Simulation summary

At the LC-ωPBE level, Ga substituting for In in Ag2InAlTe4 (I-4) (1 in 5) shows a calculated widest gap near the Fermi level of 6.452 eV and a calculated gap between filled and empty levels of 6.452 eV. According to HSE06, a neutral Se-on-S antisite (site 1 of 9) in a sheet of W2Mo3S9Se (30-atom cell) has a calculated widest gap near the Fermi level of 2.237 eV and a calculated gap between filled and empty levels of 2.237 eV. At the r2SCAN level, As substituting for S (site 3 of 4) in Cd5HgS4Te2 (P1) (1 in 16) shows a calculated widest gap near the Fermi level of 0.375 eV and a calculated gap between filled and empty levels of 0.000 eV. According to DD-RSH-CAM, Zr2Hf3S5Se5 (P3m1) has a calculated widest gap near the Fermi level of 1.345 eV and a calculated gap between filled and empty levels of 1.345 eV. According to HSE06, In5Cu10B5Se19Br (P1) (remark: doubtful: a hybrid seldom loses a moment, so this one has probably kept a false state from its start) has a calculated widest gap near the Fermi level of 1.613 eV, a calculated gap between filled and empty levels of 0.000 eV and a largest spin moment on one atom of 0.000 μB. According to PBE0, CsB3H8 (Cmcm) has a calculated widest gap near the Fermi level of 7.929 eV and a calculated gap between filled and empty levels of 7.929 eV. At the r2SCAN level, substitutional Zn on the In site (next to 4 P) in AlIn4P4As (I-4m2) (12.5% Zn-doped) shows a calculated widest gap near the Fermi level of 1.254 eV and a calculated gap between filled and empty levels of 0.000 eV. According to MS0, substitutional Mg on the Al site in AlLi5S4 (P2_1/m) (1 out of 4) has a calculated widest gap near the Fermi level of 4.453 eV and a calculated gap between filled and empty levels of 0.000 eV. According to HISS, Al2Ti2GeO9 (C2/m) has a calculated widest gap near the Fermi level of 4.783 eV and a calculated gap between filled and empty levels of 4.783 eV. According to HSE06+D3(BJ), substitutional P on the S site (site 1 of 4) in TiZr2HfS8 (P-3m1) (1 out of 24) has a calculated widest gap near the Fermi level of 0.880 eV. According to B3PW91, γ-YDS has a calculated widest gap near the Fermi level of 7.046 eV and a calculated gap between filled and empty levels of 7.046 eV. According to Hartree-Fock, Ba2F2BrI (P4mm) has a calculated widest gap near the Fermi level of 11.74 eV and a calculated gap between filled and empty levels of 11.74 eV. At the LDA level, tetragonal perovskite lead titanium oxide shows a calculated widest gap near the Fermi level of 1.679 eV and a calculated gap between filled and empty levels of 1.679 eV. According to DD-RSH-CAM, a neutral Cd vacancy in CdMg3Se4 (P-43m) (32-atom simulation cell) has a calculated widest gap near the Fermi level of 2.516 eV, a calculated gap between filled and empty levels of 0.000 eV, a net spin moment of the cell of 2 μB and a largest spin moment on one atom of 0.283 μB. At the HSE06 level, Ca2VO3 (C2/m) shows a calculated widest gap near the Fermi level of 2.909 eV, a calculated gap between filled and empty levels of 2.909 eV and a largest spin moment on one atom of 2.392 μB. According to HSE06, Cu6BaSeTe6 (P2) has a calculated widest gap near the Fermi level of 0.493 eV and a calculated gap between filled and empty levels of 0.493 eV.